crystal, symmetry, functional, result
Hf5N4Te4, P2/m, PBEsol, crystal density 9.81 g/cm³; E_hull (compound itself excluded from the hull) 88 meV atom⁻¹; total density of states (TDOS) at E_F 0.11 per eV per atom
Na2NbSbO6, R-3, r2SCAN, volume per atom 12.9 A^3/atom
Zr8Si2P9, R-3m, "a learned potential, on a structure that the potential relaxed and DFT didn't", "equilibrium volume V_0 from ML force field relaxation only (no DFT relaxation) 18.85 A^3/atom; MLIP formation energy (MLIP-relaxed structure, no DFT relaxation) -1.227 eV atom⁻¹; ΔE_MLIP vs. competing phases (MLIP-relaxed, not DFT-relaxed) 77 meV atom⁻¹"
MgSi20As24, C2/m, HSE06, calculated minimum direct band gap 1.16 eV